We ran r²SCAN+rVV10 on a freestanding HfO2 membrane with (110) faces and 8 cation layers, derived from the monoclinic P21/c polymorph (with 1 × (O replaced by 2 F) on each face per 38 Å² cell) (remark: not checked against measurements) and found that its surface stress along the cell's 5.25 Å edge (positive if tensile) is -0.69 N/m, its surface stress perpendicular to the cell's 5.25 Å edge (positive if tensile) is 0.99 N/m and its magnitude of the shear surface stress along the cell's 5.25 Å edge is 0.34 N/m.
We ran DFT (PBEsol) on wurtzite AlN alloyed with Ca and Zr at 8.33% and 8.33% of the cation sites, respectively ((0001) film at +3% biaxial strain, one quasi-random Al40Ca4Zr4N48 cell) (remark: not checked against measurements) and found that its static permittivity perpendicular to c (at fixed strain) is 10.15 and its static permittivity along c (at fixed strain) is 13.52.
We ran HSE06 on r²SCAN geometries on an O atom (bonded to 4 In; 3.82 Å from the defect) at interstitial H (charge +1; as a hydroxyl; nearest metals Ga at 2.3 Å, Ga at 2.6 Å, In at 2.8 Å, In at 3.1 Å and In at 3.1 Å) in amorphous InGaZnO4 (cooled at 3 K/ps) (remark: such values missed their lab check; a learned potential made the glass) and found that its quadrupole coupling C_Q of ¹⁷O is 3.19 MHz.
When an F atom (in F4Mo; bonded to Mo) of reacted MoF6 (split into F4Mo (on Mo) and 2 × F (on Mo)) on bare Mo(110) slab (coverage 0.89 per nm²) is calculated with r²SCAN on r²SCAN+rVV10 geometries (remark: other products may be lower), the Bader charge of F (ground state) is -0.62 e, the Bader charge of F (with the core hole, counting its charge) is 0.00 e and the adsorbate's gain of Bader electrons with the core hole (which overstates the charge transfer) is 0.78.
When the gas-phase dissociative ionization e⁻ + InH2F → InHF⁺ + H + 2 e⁻ is calculated with PBE0-D3(BJ)//ωB97X-D3(BJ) (remark: not checked against measurements), the thermochemical threshold energy at 0 K is 10.51 eV.
We ran ωB97M-V//ωB97X-D3(BJ) on the gas-phase dissociative ionization e⁻ + TeCl(NH2) → TeCl⁺ + NH2 + 2 e⁻ (remark: not checked against measurements) and found that its thermochemical threshold energy at 0 K is 11.22 eV.
We ran B2GP-PLYP-D3(BJ)//ωB97X-D3(BJ) on the gas-phase dissociative ionization e⁻ + InMe2(OH2) → InMe(OH2)⁺ + CH3 + 2 e⁻ (remark: not checked against measurements) and found that its thermochemical threshold energy at 0 K is 7.80 eV.
We ran HSE06 at r²SCAN's lattice on Si_i in beta-trisilicon tetranitride (P63/m) (charge +2, C1 symmetry) and found that its mean distance from Si to 2 N neighbours (for the defect's Si) is 2.064 Å.
We ran RPBE on a single Mo adatom at a close-packed step on vicinal Cu(100) (remark: the adatom is metastable, as it's lower once it enters or rearranges the surface) and found that its energy at the step's foot relative to the terrace is -0.530 eV.
When CH2/RuAl(100) (Al termination, CH3 precoverage 7.4 nm⁻²) (1.07 nm² cell) is calculated with rev-vdW-DF2, the net Bader charge on the adsorbate is -1.22 e, the work function change on adsorption is -0.03 eV and the highest harmonic wavenumber of the adsorbate is 3094 cm-1.
When the removal of one fluorine atom from an isolated CFBrI molecule to leave CBrI is calculated with PBE0-D3(BJ)//ωB97X-D3(BJ) (remark: not checked against measurements), the bond dissociation energy at 0 K is 4.41 eV.
We ran binary-encounter-Bethe (BEB) theory on Hartree-Fock orbitals with an ωB97M-V threshold on gaseous SnFI3 (name: fluorotriiodotin) (remark: not checked against measurements) and found that its total electron-impact ionization cross section at 70 eV is 18.1 Å², its total electron-impact ionization cross section at 100 eV is 16.8 Å², its total electron-impact ionization cross section at 200 eV is 12.6 Å², its total electron-impact ionization cross section at 500 eV is 7.04 Å² and its total electron-impact ionization cross section at 1000 eV is 4.20 Å².
We ran HSE06 (relaxed in HSE06) on oxygen vacancy (V_O) in amorphous indium gallium zinc oxide with In:Ga:Zn = 1:3:2 (remark: a learned potential made the glass; not checked against measurements; in r2SCAN it would probably ionise first at most sites; a larger cell would probably lower r2SCAN's barrier at some sites) and found that its standard deviation over sites of the lowest single-hop barrier (charge 0, the vacancy moves) is 0.41 eV.
When the aqueous cleavage of the Ge-S bond of Ge(OH)3-SGeH3 (a cluster model of sulfur-passivated germanium) by HCl (3 further explicit waters, etchant at 1 mol/L, its parts already together, associative path) is calculated with LC-ωPBE-D3(BJ)/SMD//B3LYP-D4 (remark: this method missed its lab check; in ωB97M-V/SMD it lies below a neighboring minimum, so is no barrier from that side), the Gibbs energy of the second transition state relative to the separated reactants (Ge-S breaks, 25 °C) is 70.0 kJ/mol.
We ran B2GP-PLYP-D3(BJ)//ωB97X-D3(BJ) on the HCOF⁻ + F dissociation channel of electron attachment to an isolated CHF2O molecule (parent molecule: difluoromethoxy radical) (remark: not checked against measurements) and found that its thermochemical threshold energy at 0 K is 1.62 eV.
When N on C's site next to a vacancy of Si in 4H-SiC (P63mc) (4H polytype, charge -1, Cs symmetry, atom: the defect's N, with 3 Si as neighbours) is calculated with RPBE at r²SCAN's lattice, the single-atom (Einstein) wavenumber (stiffest axis, with all other atoms held) is 752 cm-1.